Simulation summary

| Formula | Symmetry | System | Theory | Remark | Result |
|---|---|---|---|---|---|
| bare α-Al2O3 (0001) substrate | - | surface Al atom (bonded to 3 O, and to C of the adsorbate; 0.4 Å above the adsorbate-free surface's top heavy atom; one of 2 alike) beside intact adsorbed AlMe2(OiPr), coverage 0.73 per nm² | r2SCAN on r2SCAN+rVV10 geometries | at best metastable, as a reacted form is lower | ground-state Bader charge of Al 2.46 e; atoms-in-molecules (AIM) charge on Al with the core vacancy present and its charge counted 2.84 e; initial-state Al 2p3/2 CLS range over like atoms (max − min) 0.06 eV |
| clean AlN(10-10) | - | surface Al atom (bonded to 3 N, and to O of the adsorbate; 0.1 Å above the adsorbate-free surface's top heavy atom) beside intact adsorbed CO2, coverage 1.08 per nm² | r2SCAN on r2SCAN+rVV10 geometries | - | ground-state Bader charge of Al 2.41 e; atoms-in-molecules (AIM) charge on Al with the core vacancy present and its charge counted 2.67 e |
| Al(111) (clean surface) | - | surface Al atom (bonded to 6 Al, and to N of the adsorbate; 0.3 Å above the adsorbate-free surface's top heavy atom) beside intact adsorbed NH3, coverage 0.91 per nm² | r2SCAN on r2SCAN+rVV10 geometries | - | ground-state Bader charge of Al 0.59 e; atoms-in-molecules (AIM) charge on Al with the core vacancy present and its charge counted -0.69 e |
| clean RuAl(110) | - | surface Al atom (bonded to 6 Ru and 3 Al, and to N, C and Co of the adsorbate; 0.2 Å below the adsorbate-free surface's top heavy atom) beside intact adsorbed Co(CO)3(NO), coverage 1.00 per nm² | r2SCAN on r2SCAN+rVV10 geometries | at best metastable, as a reacted form is lower | ground-state Bader charge of Al 2.07 e; atoms-in-molecules (AIM) charge on Al with the core vacancy present and its charge counted 0.86 e |
| β-Ga2O3 | No. 12 | complex formed by a native Ga interstitial and an Al-on-Ga substitution (Ga_i–Al_Ga), charge +1, on the Ga site with 4 O at 1.84 to 1.87 Å, atom: Al with 4 O at 1.72 to 1.83 Å and 1 Ga at 2.60 Å, part of the defect | r2SCAN | - | ground-state Bader charge of Al 2.48 e |
| α-quartz SiO2 | - | complex formed by an O vacancy and an Al-on-Si substitution (VO–AlSi), charge +1, atom: Al with 3 O at 1.65 to 1.68 Å, part of the defect | r2SCAN | - | ground-state Bader charge of Al 2.47 e |
| bare NiAl(110) | - | surface Al atom (bonded to 6 Ni and 4 Al, and to O of the adsorbate; 0.1 Å above the adsorbate-free surface's top heavy atom; one of 2 alike) beside intact adsorbed SO2, coverage 1.08 per nm² | r2SCAN on r2SCAN+rVV10 geometries | - | ground-state Bader charge of Al 1.86 e; atoms-in-molecules (AIM) charge on Al with the core vacancy present and its charge counted 0.61 e; initial-state Al 2p3/2 CLS range over like atoms (max − min) 0.06 eV |
| bare Si(100) slab with p(2×2) dimer buckling | - | Al atom (in CH3Al; bonded to C, and to 3 Si of the surface) of reacted AlHMe2 (split into CH4Al (on Si) and CH3 (on Si)), coverage 0.85 per nm² | r2SCAN on r2SCAN+rVV10 geometries | other products may be lower | ground-state Bader charge of Al 1.96 e; atoms-in-molecules (AIM) charge on Al with the core vacancy present and its charge counted 1.00 e; adsorbate Bader electron gain in the core-hole state (overstates charge transfer) 1.67 |
| alpha-Ge | - | complex formed by the F interstitial and an Al substitutional (F_i–Al_Ge), at the measured lattice, charge 0, atom: Al with 1 F at 1.74 Å and 3 Ge at 2.41 to 2.42 Å, part of the defect | r2SCAN | - | ground-state Bader charge of Al 2.01 e |
| additional aluminum atom in the amorphous Ti47N33O20 matrix | - | relaxed from the largest voids, mean over sites | r2SCAN | a learned potential made the glass | QB(Al) at the TS of the lowest-Ea hop 2.08 e; V_Bader(Al) at the lowest-barrier saddle point 6.3 Å³; local magnetic moment of Al at the transition state of the lowest-barrier jump 0.0 Bohr magnetons; closest-atom distance from Al at the transition state of the lowest-barrier diffusion hop 1.80 Å |
| bare CoSi2(111), ending in a Si-Co-Si trilayer | - | Al atom (in C2H5Al; bonded to C, and to 3 Si and 3 Co of the surface) of reacted AlEt3 (split into C2H5Al (on Co and Si) and 2 × C2H5 (on Si)), coverage 0.91 per nm² | r2SCAN on r2SCAN+rVV10 geometries | other products may be lower | ground-state Bader charge of Al 2.05 e; atoms-in-molecules (AIM) charge on Al with the core vacancy present and its charge counted 0.83 e; adsorbate Bader electron gain in the core-hole state (overstates charge transfer) 2.05 |